Computed values

At the DD-RSH-CAM level, K_i in ordered In0.25Al0.75P in #215 (an ordered alloy) (remark: this charge state isn't settled) shows a nearest-neighbour distance dNN of K (neighbour: P), charge -1 of 2.76 Å.